Calculated properties

Q: What does r2SCAN+rVV10 give for monoclinic CdZnTe2 (space group Cm, #8) (absolute temperature 300 K)?
A: The ω at 50% κ_ph accumulation is 28 cm⁻¹ and the ω at 90% κ_ph accumulation is 73 cm⁻¹.